Calculated properties

At the r²SCAN on r²SCAN+rVV10 geometries level, a free-standing (101) film of 6 cation layers cut from tetragonal (P42/nmc) HfO2 (indexed on a 3.6 × 3.6 × 5.2 Å cell, bare, doped with 2 La for Hf and 1 O vacancy per 45 Å² cell, dopants in the outermost cation layer) (remark: the same calculation in r2SCAN+rVV10 missed its lab check; the doped film is only metastable; includes the doped film's leaving its phase with the dopants in the middle) shows a seg. energy w.r.t. mid-film (negative means favorable) of -0.545 eV per La.
At the r²SCAN+rVV10 level, a vacuum-separated Hf₀.₅Zr₀.₅O₂ (101) slab containing 6 cation planes and constructed from the tetragonal structure (space group P42/nmc) (indexed on a 3.6 × 3.6 × 5.2 Å cell, Hf and Zr in alternate planes, bare, doped with 1 La for Hf and 1 interstitial H per 45 Å² cell, dopants in the outermost cation layer) (remark: this method missed its lab check; the doped film is only metastable with the dopants in the middle) shows a seg. energy w.r.t. mid-film (negative means favorable) of -2.703 eV per La.